Computed values

Within r2SCAN, Hf3TiRu2 [P4/mmm, tetragonal] is found to have a titanium electric field gradient (V_zz) of 3.53 ×10²¹ V/m², an electric field gradient asymmetry η at the titanium nucleus of 0.00, an absolute value of eQV_zz/h at the titanium nucleus of 21.1 MHz, a Ti NQR frequency ν_NQR (highest line) of 4.52 MHz, a ruthenium electric field gradient (V_zz) of -2.53 ×10²¹ V/m² and an electric field gradient asymmetry η at the ruthenium nucleus of 0.00.

Ba2BiCu4O8 [Cmmm, orthorhombic] was studied in r2SCAN+U, where its barium electric field gradient (V_zz) equals 9.06 ×10²¹ V/m², its electric field gradient asymmetry η at the barium nucleus equals 0.81, its absolute value of eQV_zz/h at the barium nucleus equals 51.7 MHz, its Ba NQR frequency ν_NQR (highest line) equals 28.5 MHz, its bismuth electric field gradient (V_zz) equals -4.82 ×10²¹ V/m² and its electric field gradient asymmetry η at the bismuth nucleus equals 0.36.

Within r2SCAN+rVV10, Cs3RbK4Br8 [R-3m, rhombohedral] is found to have a cesium electric field gradient (V_zz) of -3.79 ×10²¹ V/m², an electric field gradient asymmetry η at the cesium nucleus of 0.44, an absolute value of eQV_zz/h at the cesium nucleus of 0.314 MHz, a Cs NQR frequency ν_NQR (highest line) of 0.066 MHz, a rubidium electric field gradient (V_zz) of -2.04 ×10²¹ V/m² and an electric field gradient asymmetry η at the rubidium nucleus of 0.00.

Ta2Nb5V [I4/mmm, tetragonal] was studied in r2SCAN, where its vanadium electric field gradient (V_zz) equals 0.89 ×10²¹ V/m², its electric field gradient asymmetry η at the vanadium nucleus equals 0.07, its absolute value of eQV_zz/h at the vanadium nucleus equals 1.12 MHz and its V NQR frequency ν_NQR (highest line) equals 0.240 MHz.

Cu2Au8Al [C2/m, monoclinic] was studied in r2SCAN, where its copper electric field gradient (V_zz) equals -0.55 ×10²¹ V/m², its electric field gradient asymmetry η at the copper nucleus equals 0.16, its absolute value of eQV_zz/h at the copper nucleus equals 2.91 MHz, its Cu NQR frequency ν_NQR (highest line) equals 1.46 MHz, its aluminum electric field gradient (V_zz) equals -1.30 ×10²¹ V/m² and its electric field gradient asymmetry η at the aluminum nucleus equals 0.82.

Within r2SCAN, Y2ScInC [P4/mmm] is found to have an yttrium electric field gradient (V_zz) of -19.6 ×10²¹ V/m², an electric field gradient asymmetry η at the yttrium nucleus of 0.01, a scandium electric field gradient (V_zz) of -11.9 ×10²¹ V/m², an electric field gradient asymmetry η at the scandium nucleus of 0.00, an absolute value of eQV_zz/h at the scandium nucleus of 63.4 MHz and a Sc NQR frequency ν_NQR (highest line) of 13.6 MHz.

K2CrPN4 [I-4, tetragonal] was studied in r2SCAN, where its nitrogen electric field gradient (V_zz) equals 2.33 ×10²¹ V/m², its electric field gradient asymmetry η at the nitrogen nucleus equals 0.38, its absolute value of eQV_zz/h at the nitrogen nucleus equals 1.15 MHz and its N NQR frequency ν_NQR (highest line) equals 0.971 MHz.

Within r2SCAN, Ti4VGe3 [I4/mcm, tetragonal] is found to have a titanium electric field gradient (V_zz) of -0.90 ×10²¹ V/m², an electric field gradient asymmetry η at the titanium nucleus of 0.59, an absolute value of eQV_zz/h at the titanium nucleus of 5.35 MHz, a Ti NQR frequency ν_NQR (highest line) of 1.10 MHz, a vanadium electric field gradient (V_zz) of -3.98 ×10²¹ V/m² and an electric field gradient asymmetry η at the vanadium nucleus of 0.00.

Within r2SCAN, Ti2Nb2Rh [I4/mmm, tetragonal] is found to have a titanium electric field gradient (V_zz) of -0.16 ×10²¹ V/m², an electric field gradient asymmetry η at the titanium nucleus of 0.00, an absolute value of eQV_zz/h at the titanium nucleus of 0.953 MHz, a Ti NQR frequency ν_NQR (highest line) of 0.204 MHz, a niobium electric field gradient (V_zz) of 4.22 ×10²¹ V/m² and an electric field gradient asymmetry η at the niobium nucleus of 0.00.

Tb10B2Br15 [P-1, triclinic] was studied in r2SCAN+rVV10, where its boron electric field gradient (V_zz) equals 0.09 ×10²¹ V/m², its electric field gradient asymmetry η at the boron nucleus equals 0.59, its absolute value of eQV_zz/h at the boron nucleus equals 0.085 MHz and its B NQR frequency ν_NQR (highest line) equals 0.045 MHz.

Within r2SCAN, La10Ge3Te3 [P-62m] is found to have a germanium electric field gradient (V_zz) of 3.94 ×10²¹ V/m², an electric field gradient asymmetry η at the germanium nucleus of 0.93, an absolute value of eQV_zz/h at the germanium nucleus of 18.7 MHz, a Ge NQR frequency ν_NQR (highest line) of 2.88 MHz, a tellurium electric field gradient (V_zz) of 3.24 ×10²¹ V/m² and an electric field gradient asymmetry η at the tellurium nucleus of 0.08.

Ac2Rh2I [P-6m2] was studied in r2SCAN+rVV10, where its actinium electric field gradient (V_zz) equals -0.46 ×10²¹ V/m², its electric field gradient asymmetry η at the actinium nucleus equals 0.00, its iodine electric field gradient (V_zz) equals 7.07 ×10²¹ V/m², its electric field gradient asymmetry η at the iodine nucleus equals 0.00, its absolute value of eQV_zz/h at the iodine nucleus equals 118 MHz and its I NQR frequency ν_NQR (highest line) equals 35.3 MHz.

paratellurite (TeO2) was studied in r2SCAN, where its tellurium electric field gradient (V_zz) equals -49.6 ×10²¹ V/m², its electric field gradient asymmetry η at the tellurium nucleus equals 0.42, its oxygen electric field gradient (V_zz) equals 12.9 ×10²¹ V/m², its electric field gradient asymmetry η at the oxygen nucleus equals 0.44, its absolute value of eQV_zz/h at the oxygen nucleus equals 7.96 MHz and its O NQR frequency ν_NQR (highest line) equals 2.31 MHz.

Within r2SCAN, Cu2AlSe2S [Cc, monoclinic] is found to have an aluminum electric field gradient (V_zz) of -0.55 ×10²¹ V/m², an electric field gradient asymmetry η at the aluminum nucleus of 0.69, an absolute value of eQV_zz/h at the aluminum nucleus of 1.94 MHz, an Al NQR frequency ν_NQR (highest line) of 0.539 MHz, a sulfur electric field gradient (V_zz) of 3.46 ×10²¹ V/m² and an electric field gradient asymmetry η at the sulfur nucleus of 0.96.

tilasite (CaMg(AsO4)F) was studied in r2SCAN, where its calcium electric field gradient (V_zz) equals 4.82 ×10²¹ V/m², its electric field gradient asymmetry η at the calcium nucleus equals 0.27, its absolute value of eQV_zz/h at the calcium nucleus equals 4.75 MHz, its Ca NQR frequency ν_NQR (highest line) equals 1.01 MHz, its magnesium electric field gradient (V_zz) equals -1.30 ×10²¹ V/m² and its electric field gradient asymmetry η at the magnesium nucleus equals 0.61.

Within r2SCAN, ScRu5Ga4 [P4/mmm, tetragonal] is found to have a scandium electric field gradient (V_zz) of -0.20 ×10²¹ V/m², an electric field gradient asymmetry η at the scandium nucleus of 0.00, an absolute value of eQV_zz/h at the scandium nucleus of 1.08 MHz and a Sc NQR frequency ν_NQR (highest line) of 0.231 MHz.